formula & symmetry & theory & result \\
\hline
La6P5Te & #12 & r²SCAN+rVV10 & imaginary part of the interband dielectric function at 0.5 eV 0.68; imaginary part of the interband dielectric function at 0.75 eV 0.17; imaginary part of the interband dielectric function at 1 eV 0.08; imaginary part of the interband dielectric function at 1.25 eV 0.18; imaginary part of the interband dielectric function at 1.5 eV 2.6; imaginary part of the interband dielectric function at 2 eV 7.4 \\
CuGeSe4Zn2 & #121 & r²SCAN & imaginary part of the interband dielectric function at 3 eV 5.1; imaginary part of the interband dielectric function at 5 eV 7.3 \\
AuCoSn4 & #123 & r²SCAN & imaginary part of the interband dielectric function at 3 eV 22; imaginary part of the interband dielectric function at 5 eV 5.5 \\
KBaAu2H6 & C2/c & r²SCAN & imaginary part of the interband dielectric function at 0.5 eV 22; imaginary part of the interband dielectric function at 0.75 eV 10; imaginary part of the interband dielectric function at 1 eV 6.7; imaginary part of the interband dielectric function at 1.25 eV 4.2; imaginary part of the interband dielectric function at 1.5 eV 3.1; imaginary part of the interband dielectric function at 2 eV 1.8 \\
Ni2Sn2Sr & #12 & r²SCAN & imaginary part of the interband dielectric function at 3 eV 8.5; imaginary part of the interband dielectric function at 5 eV 6.6 \\
zinc & #166 & r²SCAN & imaginary part of the interband dielectric function at 0.5 eV 12; imaginary part of the interband dielectric function at 0.75 eV 3.0; imaginary part of the interband dielectric function at 1 eV 1.2; imaginary part of the interband dielectric function at 1.25 eV 3.5; imaginary part of the interband dielectric function at 1.5 eV 32; imaginary part of the interband dielectric function at 2 eV 51 \\
CuIrRh & #129 & r²SCAN & imaginary part of the interband dielectric function at 0.5 eV 132; imaginary part of the interband dielectric function at 0.75 eV 96; imaginary part of the interband dielectric function at 1 eV 83; imaginary part of the interband dielectric function at 1.25 eV 59; imaginary part of the interband dielectric function at 1.5 eV 46; imaginary part of the interband dielectric function at 2 eV 30 \\
PdV2Se2S4 & C2/m & r²SCAN+rVV10 & imaginary part of the interband dielectric function at 3 eV 15; imaginary part of the interband dielectric function at 5 eV 7.8 \\
Ag5Cu2Pd5 & #12 & r²SCAN & imaginary part of the interband dielectric function at 3 eV 9.6; imaginary part of the interband dielectric function at 5 eV 4.7 \\
AuNb2Ti & #123 & r²SCAN & imaginary part of the interband dielectric function at 0.5 eV 104; imaginary part of the interband dielectric function at 0.75 eV 73; imaginary part of the interband dielectric function at 1 eV 49; imaginary part of the interband dielectric function at 1.25 eV 36; imaginary part of the interband dielectric function at 1.5 eV 30; imaginary part of the interband dielectric function at 2 eV 23 \\
ZrMnCu4 & F-43m & r²SCAN & imaginary part of the interband dielectric function at 3 eV 13; imaginary part of the interband dielectric function at 5 eV 8.4 \\
HfIn2Mg & #123 & r²SCAN & imaginary part of the interband dielectric function at 0.5 eV 24; imaginary part of the interband dielectric function at 0.75 eV 19; imaginary part of the interband dielectric function at 1 eV 16; imaginary part of the interband dielectric function at 1.25 eV 17; imaginary part of the interband dielectric function at 1.5 eV 22; imaginary part of the interband dielectric function at 2 eV 25 \\
CuGeNiSr & #160 & r²SCAN & imaginary part of the interband dielectric function at 0.5 eV 43; imaginary part of the interband dielectric function at 0.75 eV 16; imaginary part of the interband dielectric function at 1 eV 15; imaginary part of the interband dielectric function at 1.25 eV 9.7; imaginary part of the interband dielectric function at 1.5 eV 14; imaginary part of the interband dielectric function at 2 eV 7.6 \\
Al5Cu2La & #71 & r²SCAN & imaginary part of the interband dielectric function at 3 eV 20; imaginary part of the interband dielectric function at 5 eV 6.6 \\
Ir2PdSc4 & #166 & r²SCAN & imaginary part of the interband dielectric function at 3 eV 9.9; imaginary part of the interband dielectric function at 5 eV 13 \\
Cu2MgPd6 & #136 & r²SCAN & imaginary part of the interband dielectric function at 3 eV 9.8; imaginary part of the interband dielectric function at 5 eV 5.6 \\